Crystal & Space group & Case & Method & Remark & Result \\
\hline
gas-phase reaction GaCp + H2O → Ga(OH) + CpH & - & - & transition-state theory on CCSD(T)//PBE0-D3(BJ) & not checked against measurements; the barrier from the reactants' complex may be much higher & log10 of the effective first-order rate constant in s⁻¹ for 100 Pa of coreactant at 200 °C -5.7; log10 of the effective first-order rate constant in s⁻¹ for 100 Pa of coreactant at 300 °C -4.1; log10 of the effective first-order rate constant in s⁻¹ for 100 Pa of coreactant at 400 °C -3.0 \\
Cl-covered Si0.5Ge0.5(100)-(2×1) in which both atoms of every dimer carry one Cl each & - & SiH2Cl2 adsorbed, 1.22 nm² cell, gas at 10 Pa & transition-state theory on HSE06-D3(BJ)//r²SCAN+rVV10 & not checked against measurements; one random arrangement of the alloy & log10 of the fractional coverage of physisorbed or chemisorbed intact molecules in equilibrium with the gas at 250 °C, not counting reactions -9.3 \\
NiAl & Pm-3m & In on Ni's site & RPBE on r²SCAN geometries & not checked against measurements & solution energy of In relative to bulk In and bulk Ni 3.14 eV \\
reaction Ti(C2H4)CpCl2* → TiCpCl2* + C2H4* on Al-terminated γ-TiAl(110) & - & - & r²SCAN+rVV10//rev-vdW-DF2 & the same calculation in rev-vdW-DF2 missed its lab check; the slab's lower magnetic state isn't used & reaction barrier measured from the adsorbed reactant 0.49 eV \\
β-Ga2O3 & C2/m & Te on O's site, in its lowest form at each charge & HSE06 & not checked against measurements & hydrostatic strain-induced shift in formation energy for charge state q = +2 at ΔV/V = -1.5%, with EF at the valence band maximum 310 meV; hydrostatic strain-induced shift in formation energy for charge state q = +2 at ΔV/V = +1.5%, with EF at the valence band maximum -315 meV; E_form(ε_biax = +2%) − E_form(ε_biax = 0), (001) plane, q = +2, EF = EV -198 meV; formation energy change ΔE_form at the VBM for defect charge +2 (uniaxial stress ∥ [100], -1% strain) 12 meV; formation energy change ΔE_form at the VBM for defect charge +2 (uniaxial stress ∥ [100], +1% strain) -11 meV \\
cluster of 5 Rh atoms on the bare MgO(100) surface & - & lowest form found, unreacted with the surface & PBEsol & the same calculation in r2SCAN+rVV10 missed its lab check & Eb/n relative to isolated adatoms (positive = attractive) 2.24 eV; E_detach (one atom to an isolated adatom) 3.71 eV; E_form per atom (vs. bulk metal) 2.46 eV; average binding energy per atom of the supported cluster, free-atom reference (positive = bound) 4.21 eV; reaction energy for dissociation into adsorbed fragments of 3 and 2 atoms 4.52 eV \\
SiOCH model surface of methylated a-SiO2 (2.8 Si-CH3/nm², 1.4 OH/nm²) & - & reaction O-H* + Ru(tmm)(CO)3 → O-Ru(CO)3(tmm·H)* (Ru(tmm)(CO)3 = tricarbonyl(trimethylenemethane)ruthenium) at a full inhibitor layer of (dimethylamino)trimethylsilane (bound by SiMe3(NMe2) + H* → SiC3H9* + C2H7N; 0.7 per nm²), 1.45 nm² cell & r²SCAN+rVV10 & one patch of a glass that a learned potential made; the slab may have a lower form & Bader charge on the reacting O atom in the transition state -1.44 e; Bader charge on the reacting H atom in the transition state 0.49 e; Bader charge on the reacting Ru atom in the transition state 1.00 e; Bader charge on the reacting C atom in the transition state -0.19 e \\
F dopant at the O site of amorphous In-Ga-O with cation ratio In:Ga = 2:1 & - & mean over 3 sites with 3 In around the defect's anion, Fermi level at the conduction band minimum, against ½F2 and ½O2 & HSE06 & a learned potential made the glass; not checked against measurements; some of its traps are shallow in r2SCAN, and may ionise in a larger cell & formation energy at charge -1 1.32 eV \\
gas-phase adduct of NbCl5 with HCOOH preceding protonolysis to Nb(HCOO)Cl4 and HCl & - & singlet & ωB97X-D3(BJ) & - & ΔS with respect to the free reactants at 298 K and 1 bar -156.5 J/(mol K); overall charge on the first reactant's atoms by Hirshfeld (stockholder) partitioning -0.16 e \\
monoclinic diarsenic tritelluride & - & Zn_As, on the 4i site with 6 Te neighbours at a mean 2.88 Å & DD-RSH-CAM + a hydrogenic model with r²SCAN's band mass & spin-orbit coupling matters here, and is left out; this method missed its lab check & acceptor level (0/-1) above Ev 0.00 eV; acceptor level (0/-1) below Ec 0.60 eV \\
amorphous InGaZnO4 & - & O atom (neighbours Ga at 1.85 Å (which has 5 O), Ga at 1.86 Å (4 O), Zn at 2.11 Å (5 O)), defect-free, quenched sample 3, 1 eV broadening, energy scale calibrated to ZnO's measured peak & LAK with a full core hole on r²SCAN geometries & not checked against measurements; a learned potential made the glass & O K-edge XAS peak cross-section (1st of 2 peaks) 1.04 Mb; σ_abs at O K-edge peak 2 of 2 1.12 Mb \\
gaseous tetramethoxotin (Sn(OMe)4) & - & O atom (bonded to C and Sn; one of 4 alike), isolated molecule & RPBE ΔSCF on r²SCAN+rVV10 geometries & - & O 1s ionization potential (IP, relative to vacuum, aligned to one experimental line) 537.26 eV; O 1s core-level shift with respect to O bound to 2 H atoms in gaseous H2O -2.64 eV \\
single Cu vacancy on CuAl(100) (C2/m phase, Al/Cu termination) & - & ideal cut, lowest-energy termination, cell with β = 125° & r²SCAN + transition-state theory with r²SCAN vibrations & this method missed its lab check on pure metals' adatoms; this ideal face wouldn't be stable in equilibrium & decimal logarithm of the defect diffusivity in cm²/s for surface migration along [0-10] at 300 °C -10.1 \\
hafnium zirconate & Cmmm, No. 65 & Gd_Hf & DD-RSH-CAM & - & dNN(Gd–O) at q = +1 2.14 angstrom; Gd displacement from the ideal lattice site, charge state +1 0.47 angstrom; dNN(Gd–O) at q = 0 2.19 angstrom; Gd displacement from the ideal lattice site, charge state 0 0.19 angstrom; dNN(Gd–O) at q = -1 2.24 angstrom; Gd displacement from the ideal lattice site, charge state -1 0.01 angstrom \\
aluminum(III) oxide & R-3c, No. 167 & corundum-type structure, in uniaxial strain normal to (11-20), lateral lattice held & r²SCAN & past the first instability in r2SCAN; on a coarse k-mesh that may miss the band edges & Eg at the highest stress reached with r2SCAN 4.82 eV \\
amorphous phase of In-Ga-Zn-O with 1:4:1 cation stoichiometry & - & O atom (neighbours Zn at 1.89 Å (which has 4 O), Ga at 2.03 Å (5 O), Ga at 2.29 Å (5 O); H at 0.995 Å; 1.0 Å from the defect) at interstitial H (charge 0; as a hydroxyl; nearest metals Ga at 2.1 Å, Ga at 2.4 Å, Zn at 2.4 Å, Ga at 2.6 Å and Ga at 3.3 Å) & HSE06 on r²SCAN geometries & a learned potential made the glass; it may ionize in a larger cell; this form is never the stable one in HSE06 & site-projected s spin magnetisation (PAW sphere) 0.009 electrons; p-projected spin density integrated over the atomic PAW sphere 0.057 electrons \\
amorphous indium zinc oxide with an atomic In:Zn ratio of 1:1 & - & O atom (bonded to 1 In and 3 Zn at 1.88 to 2.34 Å), defect-free, quenched sample 2 & r²SCAN with semicore states & such values missed their lab check; a learned potential made the glass & ¹⁷O quadrupole coupling C_Q (eQV_zz/h) -1.65 MHz \\
β-Si3N4 & P63/m & Hf on Si's site next to Mg on Si's site, charge -1, C1 but nearly Cs symmetry & RPBE at r²SCAN's lattice & - & mean separation of the defect's magnesium atom from 3 neighbouring nitrogen atoms 1.918 angstrom \\
amorphous indium gallium oxide with an atomic In:Ga ratio of 1:1 & - & O atom (bonded to 2 In and 1 Ga; 3.90 Å from the defect) at interstitial H (charge -1; as a hydroxyl; nearest metals Ga at 2.4 Å, Ga at 2.5 Å, In at 2.7 Å, In at 2.7 Å and Ga at 2.7 Å) & r²SCAN & such values missed their lab check; a learned potential made the glass; metals trap two of the electrons, and in HSE06 such forms are almost never as stable as charge +1; includes a lasting rearrangement of the glass & ¹⁷O quadrupole coupling C_Q (eQV_zz/h) 5.63 MHz; EFG asymmetry parameter η 0.25 \\
O at the coincidence interface of Mo(110) with N-terminated wurtzite AlN(000-1) & - & most stable interstitial site, one solute atom per 0.84 nm², matched at 6:5 surface cells, rotated by 19.5°, AlN strained by 1.4% and -0.6% & r²SCAN & not checked against measurements; an idealized interface, with no sites tried inside the AlN; a lower, rearranged form isn't counted & ΔE_seg from a bulk Mo interstitial site (negative = attractive) -2.23 eV \\
InAl7N8 (indium aluminum nitride) & Cm, No. 8 & C_Al, an ordered alloy, on the 4b site with 4 N neighbours at a mean 1.89 Å & r²SCAN & - & Bader charge on C for defect charge state q = +1 1.24 e; Bader charge on C for defect charge state q = 0 0.90 e; Bader charge on C for defect charge state q = -1 0.50 e \\
H2S on p(2×2)-O/Ru(0001), 0.25 ML O in hcp hollows & - & coverage 0.99 per nm², intact & RPBE & - & shortest S(adsorbate)-Ru(surface) bond length 2.45 angstrom \\
gas-phase dissociation As(SiMe3)Cl2 → As(SiMe3)Cl + Cl & - & - & PBE0-D3(BJ)//ωB97X-D3(BJ) & not checked against measurements & bond strength (BDE, 0 K) 3.25 eV \\
[Zn(C4H2O4)(H2O)5] species in an aqueous medium & - & octahedral, singlet, ligand bound by 1 carboxyl O; ligand, in any protonation state: maleate & B3LYP-D4/C-PCM with no outer waters & - & d(O–H) of the most positively charged hydrogen 0.971 angstrom; ZPE 478.9 kJ/mol; coordination number of Zn 6 \\